We ran binary-encounter-Bethe (BEB) theory on Hartree-Fock orbitals with an ωB97M-V threshold on gaseous AlH(vinyl) (name: hydrido(vinyl)aluminium) (remark: not checked against measurements) and found that its total electron-impact ionization cross section at 50 eV is 8.90 Å², its total electron-impact ionization cross section at 70 eV is 8.93 Å², its total electron-impact ionization cross section at 100 eV is 8.32 Å², its total electron-impact ionization cross section at 200 eV is 6.22 Å², its total electron-impact ionization cross section at 500 eV is 3.49 Å² and its total electron-impact ionization cross section at 1000 eV is 2.08 Å².

We ran binary-encounter-Bethe (BEB) theory on Hartree-Fock orbitals with an ωB97M-V threshold on gaseous SiMe2(NCO) (name: (isocyanato)dimethylsilicon) (remark: not checked against measurements) and found that its total electron-impact ionization cross section at 50 eV is 11.8 Å², its total electron-impact ionization cross section at 70 eV is 12.7 Å², its total electron-impact ionization cross section at 100 eV is 12.5 Å², its total electron-impact ionization cross section at 200 eV is 10.0 Å², its total electron-impact ionization cross section at 500 eV is 5.95 Å² and its total electron-impact ionization cross section at 1000 eV is 3.62 Å².

When gaseous Zn(tBu)2 (name: bis(tert-butyl)zinc) is calculated with binary-encounter-Bethe (BEB) theory on Hartree-Fock orbitals with an ωB97M-V threshold (remark: not checked against measurements), the total electron-impact ionization cross section at 50 eV is 23.0 Å², the total electron-impact ionization cross section at 70 eV is 24.5 Å², the total electron-impact ionization cross section at 100 eV is 23.9 Å², the total electron-impact ionization cross section at 200 eV is 19.2 Å², the total electron-impact ionization cross section at 500 eV is 11.5 Å² and the total electron-impact ionization cross section at 1000 eV is 7.09 Å².

When gaseous MoH (name: molybdenum monohydride) is calculated with binary-encounter-Bethe (BEB) theory on Hartree-Fock orbitals with an ωB97M-V threshold (remark: not checked against measurements; Hartree-Fock's electronic state may differ from DFT's), the total electron-impact ionization cross section at 50 eV is 6.67 Å², the total electron-impact ionization cross section at 70 eV is 6.65 Å², the total electron-impact ionization cross section at 100 eV is 6.25 Å², the total electron-impact ionization cross section at 200 eV is 4.80 Å², the total electron-impact ionization cross section at 500 eV is 2.77 Å² and the total electron-impact ionization cross section at 1000 eV is 1.67 Å².

We ran binary-encounter-Bethe (BEB) theory on Hartree-Fock orbitals with an ωB97M-V threshold on gaseous MoCpCl (name: chloro(cyclopentadienyl)molybdenum) (remark: not checked against measurements; Hartree-Fock's electronic state may differ from DFT's) and found that its total electron-impact ionization cross section at 50 eV is 18.0 Å², its total electron-impact ionization cross section at 70 eV is 18.9 Å², its total electron-impact ionization cross section at 100 eV is 18.3 Å², its total electron-impact ionization cross section at 200 eV is 14.4 Å², its total electron-impact ionization cross section at 500 eV is 8.44 Å² and its total electron-impact ionization cross section at 1000 eV is 5.11 Å².

When gaseous Nb(NtBu)Cl (name: (tert-butylimido)chloroniobium) is calculated with binary-encounter-Bethe (BEB) theory on Hartree-Fock orbitals with an ωB97M-V threshold (remark: not checked against measurements; Hartree-Fock's electronic state may differ from DFT's), the total electron-impact ionization cross section at 50 eV is 19.6 Å², the total electron-impact ionization cross section at 70 eV is 20.6 Å², the total electron-impact ionization cross section at 100 eV is 20.0 Å², the total electron-impact ionization cross section at 200 eV is 15.7 Å², the total electron-impact ionization cross section at 500 eV is 9.18 Å² and the total electron-impact ionization cross section at 1000 eV is 5.55 Å².

When gaseous Rh(CO)(PMe3) (name: carbonyl(trimethylphosphine)rhodium) is calculated with binary-encounter-Bethe (BEB) theory on Hartree-Fock orbitals with an ωB97M-V threshold (remark: not checked against measurements; Hartree-Fock's electronic state may differ from DFT's), the total electron-impact ionization cross section at 50 eV is 19.4 Å², the total electron-impact ionization cross section at 70 eV is 20.6 Å², the total electron-impact ionization cross section at 100 eV is 20.2 Å², the total electron-impact ionization cross section at 200 eV is 16.3 Å², the total electron-impact ionization cross section at 500 eV is 9.67 Å² and the total electron-impact ionization cross section at 1000 eV is 5.90 Å².

When gaseous AlH(NEtMe) (name: (ethylmethylamido)hydridoaluminium) is calculated with binary-encounter-Bethe (BEB) theory on Hartree-Fock orbitals with an ωB97M-V threshold (remark: not checked against measurements), the total electron-impact ionization cross section at 50 eV is 13.5 Å², the total electron-impact ionization cross section at 70 eV is 14.0 Å², the total electron-impact ionization cross section at 100 eV is 13.4 Å², the total electron-impact ionization cross section at 200 eV is 10.4 Å², the total electron-impact ionization cross section at 500 eV is 5.99 Å² and the total electron-impact ionization cross section at 1000 eV is 3.60 Å².

When gaseous AlMe(SMe) (name: (methanethiolato)(methyl)aluminium) is calculated with binary-encounter-Bethe (BEB) theory on Hartree-Fock orbitals with an ωB97M-V threshold (remark: not checked against measurements), the total electron-impact ionization cross section at 50 eV is 13.1 Å², the total electron-impact ionization cross section at 70 eV is 13.2 Å², the total electron-impact ionization cross section at 100 eV is 12.4 Å², the total electron-impact ionization cross section at 200 eV is 9.27 Å², the total electron-impact ionization cross section at 500 eV is 5.21 Å² and the total electron-impact ionization cross section at 1000 eV is 3.10 Å².

When gaseous SiMe2(tBu) (name: (tert-butyl)dimethylsilicon) is calculated with binary-encounter-Bethe (BEB) theory on Hartree-Fock orbitals with an ωB97M-V threshold (remark: not checked against measurements), the total electron-impact ionization cross section at 50 eV is 19.1 Å², the total electron-impact ionization cross section at 70 eV is 20.1 Å², the total electron-impact ionization cross section at 100 eV is 19.3 Å², the total electron-impact ionization cross section at 200 eV is 15.0 Å², the total electron-impact ionization cross section at 500 eV is 8.66 Å² and the total electron-impact ionization cross section at 1000 eV is 5.21 Å².

When gaseous Ga(allyl) (name: (allyl)gallium) is calculated with binary-encounter-Bethe (BEB) theory on Hartree-Fock orbitals with an ωB97M-V threshold (remark: not checked against measurements), the total electron-impact ionization cross section at 50 eV is 10.8 Å², the total electron-impact ionization cross section at 70 eV is 11.1 Å², the total electron-impact ionization cross section at 100 eV is 10.7 Å², the total electron-impact ionization cross section at 200 eV is 8.38 Å², the total electron-impact ionization cross section at 500 eV is 5.02 Å² and the total electron-impact ionization cross section at 1000 eV is 3.11 Å².

When gaseous Sb(NMe2) (name: (dimethylamido)antimony) is calculated with binary-encounter-Bethe (BEB) theory on Hartree-Fock orbitals with an ωB97M-V threshold (remark: not checked against measurements; a ground state's spin is unsure), the total electron-impact ionization cross section at 50 eV is 12.3 Å², the total electron-impact ionization cross section at 70 eV is 12.5 Å², the total electron-impact ionization cross section at 100 eV is 11.9 Å², the total electron-impact ionization cross section at 200 eV is 9.08 Å², the total electron-impact ionization cross section at 500 eV is 5.18 Å² and the total electron-impact ionization cross section at 1000 eV is 3.10 Å².

We ran binary-encounter-Bethe (BEB) theory on Hartree-Fock orbitals with an ωB97M-V threshold on gaseous W(CO)5(CNMe) (name: pentacarbonyl(methyl isocyanide)tungsten) (remark: not checked against measurements; its ionization threshold is unsure; Hartree-Fock's electronic state may differ from DFT's) and found that its total electron-impact ionization cross section at 50 eV is 22.2 Å², its total electron-impact ionization cross section at 70 eV is 24.3 Å², its total electron-impact ionization cross section at 100 eV is 24.4 Å², its total electron-impact ionization cross section at 200 eV is 20.3 Å², its total electron-impact ionization cross section at 500 eV is 12.4 Å² and its total electron-impact ionization cross section at 1000 eV is 7.67 Å².

When gaseous HfCp(OMe)2 (name: (cyclopentadienyl)dimethoxohafnium) is calculated with binary-encounter-Bethe (BEB) theory on Hartree-Fock orbitals with an ωB97M-V threshold (remark: not checked against measurements; Hartree-Fock's electronic state may differ from DFT's), the total electron-impact ionization cross section at 50 eV is 22.4 Å², the total electron-impact ionization cross section at 70 eV is 23.8 Å², the total electron-impact ionization cross section at 100 eV is 23.4 Å², the total electron-impact ionization cross section at 200 eV is 18.8 Å², the total electron-impact ionization cross section at 500 eV is 11.1 Å² and the total electron-impact ionization cross section at 1000 eV is 6.78 Å².

We ran binary-encounter-Bethe (BEB) theory on Hartree-Fock orbitals with an ωB97M-V threshold on gaseous Pt(MeCp)Me3 (name: trimethyl(methylcyclopentadienyl)platinum) (remark: not checked against measurements; Hartree-Fock's electronic state may differ from DFT's) and found that its total electron-impact ionization cross section at 50 eV is 26.7 Å², its total electron-impact ionization cross section at 70 eV is 28.3 Å², its total electron-impact ionization cross section at 100 eV is 27.6 Å², its total electron-impact ionization cross section at 200 eV is 22.0 Å², its total electron-impact ionization cross section at 500 eV is 12.9 Å² and its total electron-impact ionization cross section at 1000 eV is 7.84 Å².

When gaseous SiMe(NH2)2 (name: diamido(methyl)silicon) is calculated with binary-encounter-Bethe (BEB) theory on Hartree-Fock orbitals with an ωB97M-V threshold (remark: not checked against measurements), the total electron-impact ionization cross section at 50 eV is 11.0 Å², the total electron-impact ionization cross section at 70 eV is 11.5 Å², the total electron-impact ionization cross section at 100 eV is 11.1 Å², the total electron-impact ionization cross section at 200 eV is 8.69 Å², the total electron-impact ionization cross section at 500 eV is 5.05 Å² and the total electron-impact ionization cross section at 1000 eV is 3.05 Å².